First-principles data

Calculations on a F-on-O substitution in theta-aluminum oxide (C2/m, monoclinic) (charge 0, spin 1/2, on the O site with 3 Al at a mean 1.79 Å, about Cs symmetry, nucleus: Al with 1 F at 1.81 Å and 5 O at 1.82 to 2.00 Å, 3.51 Å from the atom with the most spin) with HSE (remark: this charge is never the stable one) yield a quadrupole coupling eQVzz/h of ²⁷Al of 4.31 MHz, a field-gradient asymmetry η of 0.39, a net spin on the atom (in its Voronoi cell) of 0.009 electrons, a net s spin on the atom (in its PAW sphere) of 0.004 electrons, a net p spin on the atom (in its PAW sphere) of 0.004 electrons and a net d spin on the atom (in its PAW sphere) of 0.002 electrons. With DD-PBE0 on HSE06 geometries, we obtain for Al on the N site in wurtzite aluminum nitride (P6₃mc, hexagonal) (charge +3, spin 1/2, about C1 symmetry, nucleus: Al with 3 N at 1.79 to 1.94 Å and 1 Al at 2.31 Å, 2.31 Å from the atom with the most spin) (remark: this charge is never the stable one) a quadrupole coupling eQVzz/h of ²⁷Al of -19.1 MHz and a net spin on the atom (in its Voronoi cell) of 0.180 electrons.